Computed values

Pb$_{2}$TiO$_{4}$ (P4$_{2}$/mbc, #135) by r2SCAN → Wulff-shape surface energy Σγ_hkl A$_{hkl}$/ΣA_hkl 0.44 J/m2, percentage of total facet area from the dominant form in the equilibrium morphology 34 %, equilibrium crystal shape (ECS) flatness 1, elongation of the Wulff polyhedron 1.51, sphericity of the Wulff shape 0.92, energy of formation of a 5 nm nanocrystal -2.095 eV/atom
BaPbHfTiO$_{6}$ (R3m, #160) by r2SCAN → net spin moment 0.00 μB/atom
Ru$_{3}$Pt$_{2}$ (0001) (P6$_{3}$/mmc, #194) by r2SCAN → r2SCAN E$_{ads}$(H$_{2}$O, molecular) -0.26 eV
TlAgV$_{2}$O$_{4}$(PO$_{4}$)$_{2}$ (P$\bar{1}$, #2) by HSE06 → calculated smallest valence-to-conduction band separation at the same k-point 2.38 eV, density ρ 4.18 g/cc, energy relative to competing phases 27 meV per atom
Ba$_{2}$Cu$_{3}$Ag$_{14}$ (01$\bar{1}$1) (R$\bar{3}$m, #166) by r2SCAN → surface energy per unit area 0.87 J/m2
Na$_{3}$Ga$_{3}$SiSe$_{8}$ (P4/nbm, #125) by r2SCAN → bulk modulus K 24 GPa
GaHf$_{6}$N$_{3}$ (100) (P2$_{1}$/m, #11) by r2SCAN → electron work function 3.87 eV
NaSr$_{3}$SbO$_{6}$ (10$\bar{1}$0) (R$\bar{3}$c, #167) by r2SCAN+rVV10 → surface energy per unit area 1.46 J/m2
Hf$_{2}$N$_{2}$Po (C2/c, #15) by r2SCAN → ΔE$_{f}$ -1.53 eV/atom
AcHf$_{2}$N$_{3}$ (P$\bar{3}$m1, #164) by r2SCAN → density ρ 12.37 g/cc, energy relative to competing phases 28 meV per atom, energy of cohesion 6.79 eV/atom, N(E$_{F}$) 0.21 per eV per atom
SnGeClF$_{3}$ (Aem2, #39) by r2SCAN+rVV10 → calculated VBM–CBM gap 3.91 eV
PdMo13S26 (P-3) by HSE06+D3 → ΔE$_{f}$ -0.92 eV/atom
ZrSiSb (P4/nmm) by r2SCAN → ΔE$_{f}$ -0.63 eV/atom
SrZrVGeO (P4/nmm, #129) by r2SCAN → shear modulus G 70 GPa, elastic modulus 174 GPa
ordered Ba$_{0.5}$Sr$_{0.5}$O (R$\bar{3}$m, #166) by QSGW with the vertex → fundamental gap from vertex-corrected quasiparticle self-consistent GW 5.55 eV, minimum direct band gap from QSGW with vertex corrections 5.55 eV
La$_{2}$O$_{3}$ (C2/m, #12) by r2SCAN → ΔE$_{f}$ -3.59 eV/atom [measured: La2O3 (hexagonal, P-3m1): formation enthalpy = -428.7 kcal/mol (298.15 K)]
Pd$_{5}$Te (C2/m, #12) by r2SCAN → bulk modulus K 162 GPa
Mg3Sb2 (P-3m1) by r2SCAN+rVV10 → ΔE$_{f}$ -0.49 eV/atom [measured: formation enthalpy = -68 kcal/mol]
PbBi2Sc2SnO12 (Cmm2) by an optimally tuned hybrid (PBE-based) → tuned short-range Hartree–Fock exchange fraction 22.8 %, ⟨r²⟩ − ⟨r⟩² of the Wannier function used for tuning 0.95 Å²
zircon-type CeSiO$_{4}$ by HSE06 → calculated smallest valence-to-conduction band separation at the same k-point 3.23 eV
hexagonal Y$_{2}$O$_{2}$S by r2SCAN (remark: no self-trapped carrier was found) → STH binding energy 0.00 eV
CsGe$_{2}$SiAsP$_{2}$ (C2/m, #12) by r2SCAN+rVV10 → ΔE$_{f}$ -0.29 eV/atom
ordered Ga$_{1.75}$Al$_{0.25}$O$_{3}$ (P$\bar{1}$, #2) by r2SCAN → ΔE$_{f}$ -2.24 eV/atom
LiTa2N3 (P3112) by PBEsol → bulk modulus K 278 GPa